Sn$_4$CdS$_5$ (space group No. 166) was studied in MACE-MPA-0 (machine-learned potential), where its bulk modulus equals 61 GPa.
Zn$_3$Mg$_2$Se$_4$Te (space group No. 44) (at a pressure of 6 GPa) was studied in r2SCAN meta-GGA, where its lattice constant a equals 4.013 Å, its lattice constant b equals 4.038 Å, its lattice constant c equals 28.58 Å, its density equals 4.936 g/cm³, its mean distance to the nearest neighbour equals 2.445 Å and its shortest distance from Zn to its first shell of neighbours equals 2.406 Å.
Pd$_5$NiHf$_3$Mg$_3$ (space group No. 35) (at a pressure of 4 GPa) was studied in HSE06 hybrid DFT, where its density of states within about 0.4 eV of the Fermi level equals 0.434 states/eV per atom.
PbSnMgTe$_3$ (space group No. 44) was studied in DFT-LDA (remark: doubtful: it includes the strain energy of another functional's geometry), where its formation energy equals -0.47 eV/atom.
chalcopyrite ZnGeAs$_2$ was studied in HSEsol, where its highest zone-centre vibration of the computed cell equals 285.3 cm⁻¹.
K$_3$HCl$_2$ (space group No. 164) (uniaxial [11-20] strain of +1.5%) was studied in DFT (PBEsol), where its energy relative to the unstrained cell equals 0.378 meV/atom and its uniaxial stress, positive in tension equals 0.289 GPa.
Zn3Ga2 (space group P-3m1) was studied in RPA@r²SCAN (remark: doubtful: it includes the strain energy of another functional's geometry), where its formation energy equals 0.14 eV/atom.
Ta2AuGa (space group Cmm2) was studied in rev-vdW-DF2, where its density of states within about 0.2 eV of the Fermi level equals 0.502 states/eV per atom and its mean Fermi velocity equals 4.271 10⁵ m/s.